DFT results

compound & symmetry & system & theory & remark & result \\
\hline
La$_2$MnO$_4$ & Fmmm, orthorhombic & - & r2SCAN & - & electronic DOS in a window of about ±0.4 eV centered on the Fermi energy 0.139 states/eV per atom; spin polarization near the Fermi level 15.69 %; maximum local spin moment 4.205 μB \\
Nb$_{15}$V & Cmmm, orthorhombic & - & PBEsol & - & electronic DOS in a window of about ±0.4 eV centered on the Fermi energy 1.403 states/eV per atom \\
Pt$_3$In$_2$ & P6$_3$/mmc, hexagonal & +5.4% [0001]/[11-20] shear strain & OFR2 & - & electronic DOS in a window of about ±0.4 eV centered on the Fermi energy 0.233 states/eV per atom \\
CoCuO$_4$ & I4$_1$md, tetragonal & at a pressure of 8 GPa & MS0 & - & electronic DOS in a window of about ±0.4 eV centered on the Fermi energy 0.447 states/eV per atom; spin polarization near the Fermi level -41.12 % \\
CuInSbTe4 & Imma & - & PBEsol & - & electronic DOS in a window of about ±0.4 eV centered on the Fermi energy 0.562 states/eV per atom; Hill shear modulus 10.09 GPa; modulus of elasticity (Hill average) 28.47 GPa; Poisson's ratio (Voigt–Reuss–Hill average) 0.410; speed of sound (longitudinal, polycrystalline) 3.202 km s⁻¹; shear sound speed (polycrystalline) 1.250 km s⁻¹ \\
Ti4RuNiAl6 & Imm2 & - & r2SCAN & - & electronic DOS in a window of about ±0.4 eV centered on the Fermi energy 0.640 states/eV per atom \\
Pd$_8$Sn$_2$Bi & C2/m, monoclinic & +0.8% [100] uniaxial strain & PBEsol & - & electronic DOS in a window of about ±0.4 eV centered on the Fermi energy 0.472 states/eV per atom; ΔE vs. the undeformed cell 0.240 meV atom⁻¹; tension-positive uniaxial stress 0.646 GPa \\
PbPd$_6$Bi & Amm2, orthorhombic & - & vdW-DF2 & - & electronic DOS in a window of about ±0.4 eV centered on the Fermi energy 0.450 states/eV per atom \\
pyrochlore bismuth iridate & - & - & BLYP & - & electronic DOS in a window of about ±0.4 eV centered on the Fermi energy 0.354 states/eV per atom \\
TaNb2Mn3 & I4/mmm & I4/mmm order with 56% unlike pairs & PBEsol & - & electronic DOS in a window of about ±0.4 eV centered on the Fermi energy 0.459 states/eV per atom; total-energy difference E − E(ordered P4/mmm) 0.337 meV atom⁻¹ \\
La$_4$Li$_4$SiGe$_3$ & C2, monoclinic & - & HSE12 & - & electronic DOS in a window of about ±0.4 eV centered on the Fermi energy 0.416 states/eV per atom \\
Ba$_2$Ir$_3$O$_8$ & C2/m, monoclinic & biaxially strained by -1.2% in the (001) plane & r2SCAN & doubtful: the average over energy may be far from the value at the Fermi level itself, and can even change the other way & electronic DOS in a window of about ±0.4 eV centered on the Fermi energy 0.455 states/eV per atom \\
NiAgB2F8 & P-3m1 & - & PBEsol & doubtful: the average over energy may be far from the value at the Fermi level itself, and can even change the other way & electronic DOS in a window of about ±0.4 eV centered on the Fermi energy 0.281 states/eV per atom \\
Ti$_2$ZrMoS$_8$ & P2/m, monoclinic & - & TM & - & electronic DOS in a window of about ±0.4 eV centered on the Fermi energy 0.361 states/eV per atom; spin polarization near the Fermi level 16.79 %; maximum local spin moment 0.952 μB \\
NbV$_3$Rh$_{12}$ & Im-3m, cubic & at the lattice parameters of V$_3$SbRh$_{12}$ & PBEsol & - & electronic DOS in a window of about ±0.4 eV centered on the Fermi energy 0.736 states/eV per atom \\
La3Ni2Sn7 & Cmmm & - & optPBE-vdW & - & electronic DOS in a window of about ±0.4 eV centered on the Fermi energy 0.453 states/eV per atom \\